Computed values

DFT-LDA predicts that zinc tin trioxide (ZnSnO₃) (R32) has a lowest optical phonon at the zone centre (negative if imaginary) of 121.4 cm⁻¹.
DFT (r2SCAN) predicts that B₂CoFe₂ (P4/mbm) (remark: doubtful) has a lowest optical phonon at the zone centre (negative if imaginary) of 182.2 cm⁻¹.